Calculated properties

formula	space group	case	theory	remark	result
MoSiC2	P-4m2	at 5 GPa	DFT-r2SCAN	-	lowest optical phonon at the zone centre (negative if imaginary) 208.8 cm⁻¹
Zr4Rh4Sb3As	P-43m	-	DFT-PBEsol	-	lowest optical phonon at the zone centre (negative if imaginary) 115.0 cm⁻¹
tetragonal GdAgOS	No. 129	-	DFT-HSE06	-	lowest optical phonon at the zone centre (negative if imaginary) 29.76 cm⁻¹
monoclinic Ti₅Au	No. 12	-	DFT-PBEsol	-	lowest optical phonon at the zone centre (negative if imaginary) 22.41 cm⁻¹
C8H10Sb2	P21/c	-	r2SCAN+D3(BJ)	-	lowest optical phonon at the zone centre (negative if imaginary) 48.50 cm⁻¹
LuScGa2O6	P-3	-	MACE-MPA-0 (machine-learned potential)	-	lowest optical phonon at the zone centre (negative if imaginary) -61.67 cm⁻¹
CuIn2BiSe2	I-4m2	-	MACE-MPA-0 (machine-learned potential)	-	lowest optical phonon at the zone centre (negative if imaginary) 33.30 cm⁻¹
rhombohedral CuInSn	No. 166	-	PET-OMat-S (machine-learned potential)	-	lowest optical phonon at the zone centre (negative if imaginary) 26.66 cm⁻¹
hexagonal ZrCo₅	No. 191	-	MACE-MPA-0 (machine-learned potential)	-	lowest optical phonon at the zone centre (negative if imaginary) 68.36 cm⁻¹
trigonal Pd₂Ni	No. 164	-	DFT-PBEsol	-	lowest optical phonon at the zone centre (negative if imaginary) 87.07 cm⁻¹; reflectance at 589 nm 71.69 %; refractive index at 589 nm 2.067; extinction coefficient at 589 nm 4.450; refractive index at 193 nm 0.914; extinction coefficient at 193 nm 1.629
hexagonal krypton	No. 194	uniaxially strained by +2% along [11̄00]	r2SCAN+D3(BJ)	-	lowest optical phonon at the zone centre (negative if imaginary) 23.35 cm⁻¹
trigonal Pb₅CdSeTe₅	No. 156	-	GFN1-xTB (tight binding)	-	lowest optical phonon at the zone centre (negative if imaginary) 35.31 cm⁻¹
tetragonal ScAsS	No. 129	-	PET-OMat-S (machine-learned potential)	-	lowest optical phonon at the zone centre (negative if imaginary) 81.80 cm⁻¹
SrMgZn2In2	P-3m1	-	PET-OMat-S (machine-learned potential)	-	lowest optical phonon at the zone centre (negative if imaginary) 22.02 cm⁻¹
rhombohedral Ga₇P₃As₄	No. 160	-	MACE-MPA-0 (machine-learned potential)	-	lowest optical phonon at the zone centre (negative if imaginary) 36.38 cm⁻¹
hexagonal CeNiMg	No. 189	-	SevenNet-l3i5 (machine-learned potential)	-	lowest optical phonon at the zone centre (negative if imaginary) 67.37 cm⁻¹
cubic Pb₃SiO	No. 221	-	DFT-PBEsol	-	lowest optical phonon at the zone centre (negative if imaginary) -82.15 cm⁻¹
tetragonal Ru₂VO₆	No. 113	-	SevenNet-l3i5 (machine-learned potential)	-	lowest optical phonon at the zone centre (negative if imaginary) 111.6 cm⁻¹
triclinic C₄H₄GaI₃N₂	No. 2	at p = 6 GPa	r2SCAN+D3(BJ)	-	lowest optical phonon at the zone centre (negative if imaginary) 34.80 cm⁻¹
monoclinic La₆BiSbSe₆	No. 8	-	MACE-MPA-0 (machine-learned potential)	-	lowest optical phonon at the zone centre (negative if imaginary) 27.90 cm⁻¹
MgLa2CoCu	P4/mmm	-	MACE-MPA-0 (machine-learned potential)	-	lowest optical phonon at the zone centre (negative if imaginary) -36.75 cm⁻¹
monoclinic C₈H₆N₂S₆	No. 14	at p = 1 GPa	rVV10	-	lowest optical phonon at the zone centre (negative if imaginary) 30.33 cm⁻¹
tetragonal CIN	No. 129	-	DFT (LDA)	-	lowest optical phonon at the zone centre (negative if imaginary) 47.84 cm⁻¹
monoclinic CuAgCdSiSe₂Te₂	No. 5	-	PET-OMat-S (machine-learned potential)	-	lowest optical phonon at the zone centre (negative if imaginary) 31.54 cm⁻¹
cubic WMnFeGa	No. 216	-	MACE-MPA-0 (machine-learned potential)	-	lowest optical phonon at the zone centre (negative if imaginary) 158.3 cm⁻¹
U2Fe3Al	P63/mmc	-	DFT-r2SCAN	doubtful	lowest optical phonon at the zone centre (negative if imaginary) 51.71 cm⁻¹
orthorhombic VMnIrNi	No. 47	-	DFT-PBEsol	doubtful	lowest optical phonon at the zone centre (negative if imaginary) 152.8 cm⁻¹
rhombohedral Ga₄Y₃N₇	No. 160	-	PET-OMat-S (machine-learned potential)	-	lowest optical phonon at the zone centre (negative if imaginary) -227.2 cm⁻¹
rhombohedral MnRu₃Ge₄	No. 146	-	PET-OMat-S (machine-learned potential)	-	lowest optical phonon at the zone centre (negative if imaginary) 106.1 cm⁻¹
hexagonal Hf₂OsAl₃	No. 194	-	MACE-MPA-0 (machine-learned potential)	-	lowest optical phonon at the zone centre (negative if imaginary) 57.65 cm⁻¹
rhombohedral cesium iodate	No. 160	-	DFT-PBEsol	-	lowest optical phonon at the zone centre (negative if imaginary) 81.88 cm⁻¹
tetragonal CrCoPd₆	No. 123	-	PET-OMat-S (machine-learned potential)	not the ground state	lowest optical phonon at the zone centre (negative if imaginary) 54.79 cm⁻¹